| formula | symmetry | case | method | enthalpy relative to the P42/mnm phase [meV per atom] |
|---|---|---|---|---|
| CSe2 | Pbcn | at 2 GPa | r²SCAN+D3(BJ) | -16.90 |